First-principles data

| formula | symmetry | functional | calculated bandgap energy [eV] |
|---|---|---|---|
| Sr₈ZnBi₅ | I4̄ | r2SCAN+rVV10 | 0.00 |
| C10H12CdCl2CuN4O7 | P-1 | r2SCAN+rVV10 | 1.88 |
| K2TiF6 | P-3m1 | hybrid DFT (HSE06) | 7.15 |
| BiTi₂Se₆ | C2/m | r2SCAN+rVV10 | 0.00 |